First-principles data

| Formula | Method | Remark | Result |
|---|---|---|---|
| Bi(0001) on SnO2-ended BaSnO3(001) (cubic perovskite structure) | r2SCAN+rVV10 with HSE06 band edges | - | Schottky barrier to the conduction band 0.13 eV |
| BiOI(001) deposited on MoSe₂(0001) | r2SCAN+rVV10 with HSE06 band edges | - | valence band offset ΔE_v (positive if lower in the substrate) -1.50 eV |
| c-BN(001)/MgRh interface | DFT (r2SCAN) | - | areal energy density of the interface 4.15 J/m^2 |
| Si(110)/Sc₅Si₃ interface, with Cl segregation | r2SCAN with HSE06 band edges | this method failed its lab check | Schottky barrier to the conduction band 0.31 eV; Schottky barrier to the valence band 0.81 eV |
| Ba₃As₁₄(010) on c-BN(110) | r2SCAN+rVV10 | - | work of separation 0.42 J/m^2; shortest interfacial contact distance 2.13 Å; interfacial dipole -0.36 eV |
| La₃Tc on Al₂O₃ | DFT (r2SCAN) | a learned potential made the glass; this method failed a lab check: effective work function on HfO₂ | EWF 3.510 eV |
| Cmmm Nb5B6(010) on Fm-3m SrSe(100) | r2SCAN+rVV10 | - | shortest interfacial contact distance 2.69 Å; interfacial dipole 1.60 eV |
| Nb(110) deposited on Si-terminated CoSi(111) | r2SCAN+rVV10 | this method failed its lab check | work of separation 4.42 J/m^2; W_ad (capped at 2γ_metal) 4.42 J/m^2; wetting angle θ 39 deg |